{"formula": "oxygen interstitial close to the amorphous Al2O3/amorphous In3GaZn2O8 interface", "case": "7.3 Å into amorphous In3GaZn2O8 from interface 2, bonded to 1 In + 1 O + 1 Zn at charge +2 and to 2 In + 2 Zn at charge -2", "xc": "r2SCAN", "remark": "one site in one model; the glass itself may hold the carrier; the same calculation in HSE06 missed its lab check", "ε(0/-2) − E_VBM, a-In3GaZn2O8 [eV]": 0.75}
{"formula": "substitutional zinc (Zn_Hf) near the interface in an amorphous HfO2-on-In3GaZn2O8 stack, both layers amorphous", "case": "at a depth of 2.5 Å in amorphous HfO2 from interface 2, 7-fold coordinated by O", "xc": "r2SCAN", "remark": "one site in one model; includes a wider rearrangement of the stack; involves a charge at which the stack's own anions bond to each other; the same calculation in HSE06 missed its lab check", "ε(0/-2) − E_VBM, a-In3GaZn2O8 [eV]": 0.61}